Simulation summary

Al1 Ga1 Li2 O4 (Pmn21) | r2SCAN shifted to the HSE06 gap | refractive index at long wavelengths 1.66 | electronic permittivity 2.75 | refractive index at 589 nm 1.68 | birefringence at long wavelengths 0.017 | birefringence at 589 nm 0.018 | Abbe number 56
Cl8 O9 Re4 (P-1) | r2SCAN+rVV10 shifted to the HSE06 gap | refractive index at long wavelengths 2.28 | electronic permittivity 5.19 | birefringence at long wavelengths 0.605 | birefringence at 589 nm 1.150 | onset of direct absorption at 1 per μm 1.65 eV | computed onset above band gap 0.02 eV
Rb2VBr2Cl4 (I4/mmm) | r2SCAN+U+rVV10 shifted to the HSE06 gap | refractive index at long wavelengths 1.97 | electronic permittivity 3.89 | refractive index at 589 nm 2.18 | birefringence at long wavelengths 0.055 | birefringence at 589 nm 0.114 | onset of direct absorption at 1 per μm 2.34 eV
F6 Fr3 Mn1 (I4/mmm) | r2SCAN+U shifted to the HSE06 gap | refractive index at long wavelengths 1.56 | electronic permittivity 2.44 | refractive index at 589 nm 1.57 | birefringence at long wavelengths 0.039 | birefringence at 589 nm 0.043 | Abbe number 63
O5 Sr2 W1 (C2/c) | r2SCAN shifted to the HSE06 gap | refractive index at long wavelengths 2.03 | electronic permittivity 4.14 | refractive index at 589 nm 2.09 | birefringence at long wavelengths 0.072 | birefringence at 589 nm 0.074 | Abbe number 24
Cl4 Eu1 Sr1 (P4/mmm) | r2SCAN+rVV10 shifted to the HSE06 gap | refractive index at long wavelengths 1.70 | electronic permittivity 2.89 | refractive index at 589 nm 1.72 | birefringence at long wavelengths 0.002 | birefringence at 589 nm 0.003 | Abbe number 40
O5 Sc2 Sr3 Te1 (P4/mmm) | r2SCAN shifted to the HSE06 gap | refractive index at long wavelengths 2.14 | electronic permittivity 4.59 | refractive index at 589 nm 2.22 | birefringence at long wavelengths 0.022 | birefringence at 589 nm 0.025 | Abbe number 19
iron trigallide (P42/mnm) | r2SCAN shifted to the HSE06 gap | refractive index at long wavelengths 4.22 | electronic permittivity 17.8 | refractive index at 589 nm 4.59 | birefringence at long wavelengths 0.044 | birefringence at 589 nm 0.744 | onset of direct absorption at 1 per μm 1.59 eV
BaAgBiSe3 (P21/m) | r2SCAN+rVV10 shifted to the HSE06 gap | refractive index at long wavelengths 2.97 | electronic permittivity 8.80 | refractive index at 589 nm 3.42 | birefringence at long wavelengths 0.138 | birefringence at 589 nm 0.198 | onset of direct absorption at 1 per μm 2.22 eV
Br2 O1 Rb4 (I4/mmm) | r2SCAN+rVV10 shifted to the HSE06 gap | refractive index at long wavelengths 1.62 | electronic permittivity 2.63 | refractive index at 589 nm 1.66 | birefringence at long wavelengths 0.033 | birefringence at 589 nm 0.088 | onset of direct absorption at 1 per μm 2.34 eV
F6 Na1 Pa1 (Fm-3m) | r2SCAN shifted to the HSE06 gap | refractive index at long wavelengths 1.37 | electronic permittivity 1.89 | refractive index at 589 nm 1.38 | Abbe number 67 | onset of direct absorption at 1 per μm 7.57 eV | computed onset above band gap 0.60 eV
CrZrO4 (P2/c) | r2SCAN+U shifted to the HSE06 gap | refractive index at long wavelengths 2.38 | electronic permittivity 5.68 | refractive index at 589 nm 2.55 | birefringence at long wavelengths 0.159 | birefringence at 589 nm 0.311 | onset of direct absorption at 1 per μm 2.32 eV
H1 In1 K2 O11 Si4 (P21/m) | r2SCAN shifted to the HSE06 gap | refractive index at long wavelengths 1.56 | electronic permittivity 2.44 | refractive index at 589 nm 1.58 | birefringence at long wavelengths 0.007 | birefringence at 589 nm 0.007 | Abbe number 71
C24H26Cd2N4O10 (P-1) | r2SCAN+rVV10 shifted to the HSE06 gap | refractive index at long wavelengths 1.75 | electronic permittivity 3.05 | refractive index at 589 nm 1.79 | birefringence at long wavelengths 0.338 | birefringence at 589 nm 0.391 | Abbe number 23
PaZrI6 (P-31m) | r2SCAN+rVV10 shifted to the HSE06 gap | refractive index at long wavelengths 2.40 | electronic permittivity 5.76 | refractive index at 589 nm 3.57 | birefringence at long wavelengths 0.646 | birefringence at 589 nm 2.944 | onset of direct absorption at 1 per μm 1.63 eV
Mo5 O17 Tl4 (P-1) | r2SCAN shifted to the HSE06 gap | refractive index at long wavelengths 2.20 | electronic permittivity 4.84 | refractive index at 589 nm 2.29 | birefringence at long wavelengths 0.080 | birefringence at 589 nm 0.086 | Abbe number 17